Li2AgSbBr6 [Fm-3m, no. 225] by SevenNet-l3i5 (machine-learned potential) -> volume 34.8 Å³/atom
Li2NbOsS6 [R-3, no. 148] by DFT-LDA -> density of states within about 0.2 eV of the Fermi level 0.721 states/eV per atom
CsAgH4SO5 [Cm] by PBEsol+D3(BJ) -> hole mass (harmonic mean over directions) 4.463 m_e
In2GaP3 [Cc] by HSE06@PBE -> calculated smallest direct gap 1.481 eV
Mn (manganese) [Fm-3m, no. 225] by DFT-LDA -> density of states at the Fermi level 1.410 states/eV per atom, mean Fermi velocity 4.270 10⁵ m/s
Ba3Au2 [R-3, no. 148], +2% biaxial (0001) strain at constant perpendicular cell length by CHGNet 0.3.0 (machine-learned potential) -> energy relative to the unstrained cell 3.937 meV/atom, mean in-plane stress, positive in tension 0.775 GPa
ZnSiS3 [R3c, no. 161] by MACE-MPA-0 (machine-learned potential) -> bulk modulus 57 GPa
In3Cu5O4 [Cm, no. 8] by HSE06+D3(BJ)-ATM -> calculated band gap 0.00 eV